With GGA-PBEsol, we obtain for TaRh [Pm-3m, No. 221] a volume of 15.8 Å^3/atom.